Computed values

α-quartz SiO2(10-10) with 7.6 vicinal silanols per nm², etch step (*O)3Si(OH) + HF(g) + NH3(g) → (*O)2SiF(OH) + *OH + NH3(g) (HF breaking the Si-O back bond, with NH3 as the proton's relay), 1.31 nm² cell
functional: HSE06-D3(BJ)//r2SCAN+rVV10
calculated electronic gap of the starting thin slab model, counting surface states: 7.54 eV
highest occupied level of the slab relative to the vacuum level before reaction: -9.41 eV
vacuum-aligned LUMO level of the starting slab: -1.87 eV
calculated thin-slab E$_{gap}$ incl. surface states after reaction and desorption of any volatile product: 7.39 eV
E$_{HOMO}$ − E$_{vac}$ of the slab (after the step, any gaseous product desorbed): -9.12 eV
E$_{LUMO}$ of the reacted slab (E$_{vac}$ = 0, any gas product removed): -1.73 eV

silicon (001)-2x1 passivated with hydrogen except at the sites involved, reaction AlCl3(g) → AlCl2* + Cl* (dissociative adsorption) at the two atoms of one dimer (bare Si and bare Si), slab area 2.36 nm² per cell
functional: HSE06-D3(BJ)//r2SCAN+rVV10
remark: its k-points omit Γ, so the gap may be too wide; the saddle may be that of another motion
calculated energy gap of the thin slab including surface states at the reaction's saddle point: 2.40 eV

β-Si3N4(0001) with 6.0 NH2 and 6.0 NH per nm², etch step (*N)2(*NH)Ge(NH2) + HCl(g) → (*N)2(*NH)GeCl + NH3(g) (HCl replacing NH2; Ge in place of the reacting Si atom), 1.50 nm² cell
functional: HSE06-D3(BJ)//r2SCAN+rVV10
calculated electronic gap of the starting thin slab model, counting surface states: 4.15 eV
highest occupied level of the slab relative to the vacuum level before reaction: -4.89 eV
vacuum-aligned LUMO level of the starting slab: -0.75 eV
calculated thin-slab E$_{gap}$ incl. surface states after reaction and desorption of any volatile product: 4.37 eV
E$_{HOMO}$ − E$_{vac}$ of the slab (after the step, any gaseous product desorbed): -5.17 eV
E$_{LUMO}$ of the reacted slab (E$_{vac}$ = 0, any gas product removed): -0.81 eV

Ge(100)-(2×1), with one Br on each dimer atom, etch step (*Ge)2(*GeBr)GeBr + Br2(g) → (*Ge)2GeBr2 + *GeBr2 (Br2 breaking the Ge-Ge dimer bond), 1.28 nm² cell
functional: HSE06-D3(BJ)//r2SCAN+rVV10
remark: its k-points omit Γ, so the gap may be too wide
calculated electronic gap of the starting thin slab model, counting surface states: 1.64 eV
highest occupied level of the slab relative to the vacuum level before reaction: -6.30 eV
vacuum-aligned LUMO level of the starting slab: -4.66 eV
calculated band gap of the thin slab with adsorbed products, including surface states: 1.42 eV

chlorine-passivated Si$_{0.5}$Ge$_{0.5}$(100)-2×1 surface with a single Cl bonded to every dimer atom, etch step (*Ge)SiCl3 + *Ge-Cl → *Ge-*Ge + SiCl4(g), where the two that stay were already bonded before the step (SiCl4 leaving, with a neighbour's Cl; once the site has reacted with 2 HCl), four-coordinate Si site, Si-Cl = 2.03/2.03/2.04 Å and Si-Ge = 2.43 Å in the initial state, 2.43 Å bond dissociates, 1.22 nm² periodic cell
functional: HSE06-D3(BJ)//r2SCAN+rVV10
remark: includes the strain of a crowded layer; its k-points omit Γ, so the gap may be too wide; one random arrangement of the alloy
calculated electronic gap of the starting thin slab model, counting surface states: 2.01 eV
highest occupied level of the slab relative to the vacuum level before reaction: -6.56 eV
vacuum-aligned LUMO level of the starting slab: -4.55 eV
calculated E$_{gap}$ (thin slab, incl. surface states, TS): 1.60 eV